DFT results

We ran r2SCAN+U on Hg-1234 (HgCu$_4$Ca$_3$Ba$_2$O$_{10}$) and found that its shear modulus is 43 GPa and its Young's modulus is 113 GPa.
We ran r2SCAN+rVV10 on suredaite (SnPbS$_3$) and found that its shear modulus is 23 GPa and its Young's modulus is 57 GPa.
When Cu$_5$Cs$_3$O$_4$ (space group P2$_1$/c) is calculated with r2SCAN+U, the shear modulus is 8 GPa and the Young's modulus is 22 GPa.
We ran DFT-r2SCAN on MoGe2 (space group P6222) and found that its shear modulus is 117 GPa and its Young's modulus is 288 GPa.
When BAsO$_3$ (space group P2$_1$3) is calculated with DFT-r2SCAN, the shear modulus is 4 GPa and the Young's modulus is 11 GPa.
We ran DFT-r2SCAN on Cu$_3$TiZr$_2$ (space group P6$_3$/mmc) and found that its shear modulus is 54 GPa and its Young's modulus is 143 GPa.
When AlLaCaSi$_2$ (space group Pnma) is calculated with DFT-PBEsol, the shear modulus is 50 GPa and the Young's modulus is 121 GPa.
When 10H-SiC (space group P3m1) is calculated with DFT-r2SCAN, the shear modulus is 203 GPa and the Young's modulus is 469 GPa. Experiment gives SiC (α, P63mc) a shear modulus of 197 GPa and a Young's modulus of 390 GPa (ceramic, sintered).
We ran r2SCAN+U on VEr$_2$O$_5$ (space group Pnma) and found that its shear modulus is 76 GPa and its Young's modulus is 195 GPa.
We ran r2SCAN+U on HfCrSbO$_6$ (space group P4$_2$nm) and found that its shear modulus is 110 GPa and its Young's modulus is 282 GPa.
We ran r2SCAN+rVV10 on SnCd$_4$Ge$_2$SiAs$_8$ (space group P2) and found that its shear modulus is 30 GPa and its Young's modulus is 78 GPa.
We ran DFT-r2SCAN on Th$_2$Al$_3$La$_2$Si$_3$O$_5$ (space group R$\bar{3}$m) and found that its shear modulus is 61 GPa and its Young's modulus is 154 GPa.
We ran r2SCAN+rVV10 on SnGa$_2$Tc (space group P4$_2$/mnm) and found that its shear modulus is 62 GPa and its Young's modulus is 158 GPa.
When HgTi$_5$B$_8$ (space group Pmmm) is calculated with DFT-r2SCAN, the shear modulus is 179 GPa and the Young's modulus is 418 GPa.
When V$_2$Al$_4$O$_{11}$ (space group R32) is calculated with r2SCAN+D4, the shear modulus is 57.2 GPa and the Young's modulus is 138 GPa.
We ran DFT-r2SCAN on InBiLi$_2$S$_4$ (space group P2/c) and found that its shear modulus is 34 GPa and its Young's modulus is 84 GPa.
We ran r2SCAN+rVV10 on Ga$_2$CaSi$_2$As$_2$ (space group P$\bar{3}$m1) and found that its shear modulus is 53 GPa and its Young's modulus is 128 GPa.
We ran DFT-r2SCAN on RuTc$_3$Y$_2$ (space group P6$_3$/mmc) and found that its shear modulus is 37 GPa and its Young's modulus is 104 GPa.
When Y$_3$GeSe$_2$ (space group Immm) is calculated with DFT-r2SCAN, the shear modulus is 51 GPa and the Young's modulus is 126 GPa.
When lepidocrocite (FeO$_2$H) (space group Cmc2$_1$) is calculated with r2SCAN+rVV10, the shear modulus is 49 GPa and the Young's modulus is 127 GPa.
When Al$_4$CuTaTiMg (space group Pmm2) is calculated with DFT-r2SCAN, the shear modulus is 82.3 GPa and the Young's modulus is 200 GPa.
We ran DFT-PBEsol on Ru4Os5Ga3Al3Si9 (space group P-1) and found that its shear modulus is 117 GPa and its Young's modulus is 295 GPa.
We ran DFT-PBEsol on Tc$_3$Hf$_5$O (space group P4/mmm) and found that its shear modulus is 81 GPa and its Young's modulus is 213 GPa.
When Y5Si2Sb2 (space group Cmce) is calculated with DFT-r2SCAN, the shear modulus is 39 GPa and the Young's modulus is 96 GPa.
We ran DFT-r2SCAN on Ba3PdSc2O7 (space group P4/mmm) and found that its shear modulus is 57 GPa and its Young's modulus is 147 GPa.
We ran r2SCAN+U on monoclinic NiLuO$_3$ and found that its shear modulus is 92 GPa and its Young's modulus is 239 GPa.
When ZrAlTe$_3$ (space group R3m) is calculated with r2SCAN+D4, the shear modulus is 19 GPa and the Young's modulus is 48 GPa.